InTe (Pm3̄m, no. 221) / Meep, on r²SCAN+rVV10 / wire-grid extinction ratio at 193 nm 12.0 dB / wire-grid transmittance at 193 nm 28 %